r2SCAN+D3(BJ) predicts that KSrHgAs in F-43m has a computed Eg^dir of 1.207 eV. PBE0 predicts that double perovskite NbScBa2O6 (at p = 8 GPa) has a computed Eg^dir of 5.064 eV.